Calculated properties

- Ba$_{8}$O$_{18}$Pt$_{4}$Sc$_{3}$ in Pm$\bar{3}$m: DFT-r2SCAN formation enthalpy -2.56 eV/atom